DFT results

We ran DFT (r2SCAN) on SnO2 (P42/mnm) with a substitutional arsenic concentration of 1.1×10²¹ cm⁻³ (4.17% of the tin positions) (neutral dopants in a periodic supercell, undoped r2SCAN lattice parameters, without SOC) (remark: not checked against measurements) and found that its EF − EC (rigid-band approximation, undoped host at the same electron concentration) is 1.293 eV and its rigid-band DOS at EF of the host at the same n-type carrier concentration is 1.8e+21 per eV per cm³.

When a free-standing (112) film of 8 cation layers cut from tetragonal (P42/nmc) Hf0.5Zr0.5O2 (indexed on a 3.6 × 3.6 × 5.2 Å cell, Hf and Zr in alternate planes, at -1.5% biaxial strain, bare) is calculated with r2SCAN+rVV10 (remark: not checked against measurements; the k-mesh can miss a band edge), the E_vac − E_VBM at the surface with the higher E_vac is 5.98 eV, the depth of the valence band maximum below the lower of the two surface vacuum levels is 5.92 eV, the electron affinity χ on the side with the higher vacuum level is 2.60 eV, the depth of the conduction band minimum below the lower of the two surface vacuum levels is 2.54 eV and the computed Eg (counting any surface states) is 3.38 eV.

We ran ωB97M-V//ωB97X-D3(BJ) on gaseous SnCl3(NSi2H6) (name: trichloro(disilylamido)tin) (remark: not checked against measurements; the ion is at best metastable) and found that its adiabatic ionization energy is 9.35 eV.

We ran HSE06-D3(BJ)//r2SCAN+rVV10 on the etch step (*O)3SiF + HF(g) + HF(g) → (*O)2SiF2 + *OH + HF(g) (HF breaking the Si-O back bond, with a second HF as the proton's relay) on low-cristobalite SiO2(101) surface with 4.9 F per 100 Å² (simulation cell of 1.63 nm²) and found that its slab LUMO energy vs. vacuum after reaction, with any gas-phase product removed is -1.91 eV.

When the gas-phase silylation Pt(CH3)3Cp + SiH4 → Pt(SiH3)(CH3)3 + CpH is calculated with ωB97M-V//ωB97X-D3(BJ), the Eckart transmission coefficient for the highest-energy transition state at 100 °C is 2.6, the Eckart transmission coefficient for the highest-energy transition state at 200 °C is 1.7, the Eckart transmission coefficient for the highest-energy transition state at 300 °C is 1.4 and the Eckart transmission coefficient for the highest-energy transition state at 400 °C is 1.3.

When substitutional F on the O site in the Pt(111)/m-HfO2(010)/Pt(111) metal–insulator–metal stack (9.7 angstrom from the electrode's outer atomic plane at interface no. 1, inside monoclinic HfO2, bonding partners 3 Hf, 9.4×10¹³ per square centimetre) is calculated with LAK (remark: one site in one model; run without spin; not checked against measurements), the E_form (EF = electrode Fermi level, μ referenced to molecular F2 and O2) is -0.56 eV.

We ran scalar-relativistic r2SCAN on a pair of neutral N and O atoms in vacuum (lowest electronic state found, head-on collision, vs. center-of-mass energy) (remark: not checked against measurements) and found that its minimum internuclear distance at a collision energy of 1 eV is 0.879 Å, its minimum internuclear distance at a collision energy of 3 eV is 0.856 Å, its minimum internuclear distance at a collision energy of 10 eV is 0.796 Å, its minimum internuclear distance at a collision energy of 30 eV is 0.697 Å, its minimum internuclear distance at a collision energy of 100 eV is 0.551 Å and its minimum internuclear distance at a collision energy of 300 eV is 0.4017 Å.

When the reaction O-H* + Hf(MeCp)2Me(OMe) → O-Hf(MeCp)2(OMe)* + CH4 (Hf(MeCp)2Me(OMe) = methoxo(methyl)bis(methylcyclopentadienyl)hafnium) on amorphous MoO3 surface bearing 4.1 OH groups per square nanometer, a model of the native oxide on Mo metal (lateral cell area 1.46 nm², under 10 Pa of gas) is calculated with transition-state theory on optB88-vdW//r2SCAN+rVV10 (remark: r2SCAN+rVV10 missed its lab check on sticking probabilities; a lower, reacted state exists; an electron probably moves on adsorption; an upper limit; from a constrained structure, not a true saddle; one patch of a glass that a learned potential made; with estimated vibrations), the log10 of the rate constant from the adsorbed state in s⁻¹ at 250 °C is 3.7.

We ran LC-ωPBE-D3(BJ)/SMD//B3LYP-D4 on Sn–O bond cleavage in Sn(OH)3-OSn(OH)3 (a cluster model of SnO2) by H2PO4⁻ in aqueous solution (3 additional explicit water molecules, 1 M etchant, pathway in which the metal first binds the incoming group) (remark: this method missed its lab check; the change with temperature is unreliable; the metal has fewer neighbors than in many solids, so may react far more easily than its film; the metal may hold too few waters; ωB97M-V's barriers on metals are below measured ones; forms with a further bridge, which can be much lower, were left out) and found that its log10 k (Eyring, per bond, k in s⁻¹, 80 °C, 1 M etchant) is 6.2 and its log10 k (Eyring, per bond, k in s⁻¹, 160 °C, 1 M etchant) is 7.3.

We ran ωB97M-V/C-PCM//B3LYP-D4 on Si–N bond scission by aqueous HF/H3PO4 in the SiN_x model cluster Si(OH)3-NH2 (3 additional explicit water molecules, 1 M preassociated etchant, associative pathway) (remark: this method missed its lab check; the change with temperature is unreliable; ωB97M-V's Si-N barriers are far below those from measured etch rates) and found that its lg(k/s⁻¹) per bond from Eyring theory at 80 °C and c(preassociated etchant) = 1 mol/L is 9.9 and its lg(k/s⁻¹) per bond from Eyring theory at 160 °C and c(preassociated etchant) = 1 mol/L is 8.8.

When the reaction CoCp2 → Co(C5H5)* + C5H5* (CoCp2 = bis(cyclopentadienyl)cobalt) on bare (0001) face of cobalt (lateral cell area 0.84 nm², under 10 Pa of gas) is calculated with transition-state theory on r2SCAN+rVV10 (remark: this method missed its lab check on sticking probabilities; crowded by its periodic images; from a constrained structure, not a true saddle; the adsorbed molecule has a nearly broken bond; with estimated vibrations), the log10 of the net rate per site in s⁻¹ at 150 °C, for this reaction in the absence of competing ones is 3.6, the log10 of the net rate per site in s⁻¹ at 250 °C, for this reaction in the absence of competing ones is 4.2, the log10 of the net rate per site in s⁻¹ at 350 °C, for this reaction in the absence of competing ones is 4.2 and the log10 of the net rate per site in s⁻¹ at 450 °C, for this reaction in the absence of competing ones is 4.2.

When the reaction CoH(PF3)4* → CoH(PF3)3* + PF3* on Co/Si-terminated CoSi(100) is calculated with RPBE//rev-vdW-DF2 (remark: this method puts whole depositions too far uphill), the energy change of the surface reaction, each species adsorbed on its own is -2.07 eV.

When ε1-copper germanide (geometry optimized at the r²SCAN level, axis convention a < c < b) is calculated with hybrid DFT (HSE06), the areal ballistic conductance for transport normal to the (001) plane is 0.721 ×10¹⁵ S/m², the areal ballistic conductance for transport normal to the (100) plane is 0.800 ×10¹⁵ S/m², the areal ballistic conductance for transport normal to the (010) plane is 0.807 ×10¹⁵ S/m², the areal ballistic conductance for transport normal to the (110) plane is 0.832 ×10¹⁵ S/m², the areal ballistic conductance for transport normal to the (101) plane is 0.803 ×10¹⁵ S/m² and the areal ballistic conductance for transport normal to the (011) plane is 0.752 ×10¹⁵ S/m².

When an F atom (bonded to Si of the surface) of reacted CH2F2 (split into CH2F (on Si) and F (on Si)) on bare, unpassivated NiSi(010) (space group No. 62, Pnma setting, b shortest) (θ = 0.89 nm⁻²) is calculated with r2SCAN on r2SCAN+rVV10 geometries (remark: the thin slab distorts; the surface is metastable, as it has a lower form; other products may be lower), the Bader atomic charge q(F) in the electronic ground state is -0.87 e, the final-state Bader charge of F, including the core-hole charge is -0.09 e and the increase in the adsorbate's Bader electron population with the core hole (an overestimate of the charge transfer) is 0.27.

When the transition state of the gas-phase reaction MoOF4 + Si(OH)3(Si(OH)3) → MoO(Si(OH)3)F3 + SiF(OH)3 (singlet path; second reactant: a molecular model of an oxygen vacancy, which is an Si-Si bond; surface modeled: silica) is calculated with ωB97X-V (remark: another of the model's groups binds in the highest saddle, which may lie too low), the length of the forming Si–F bond is 1.69 Å and the Mayer bond order (MBO) of the Si–F bond being formed is 0.76.

We ran DFT (r2SCAN) on an O vacancy holding one H in amorphous In-Ga-Zn oxide (In:Ga:Zn = 3:2:1) (remark: a learned potential made the glass; not checked against measurements; in r2SCAN it would probably ionise first at some sites) and found that its σ over sites of the lowest single-hop barrier for metal-bonded H to hydroxyl, charge +1 is 0.46 eV and its σ of the lowest single-hop Em over sites (H transfer from metal to metal, charge +1) is 0.62 eV.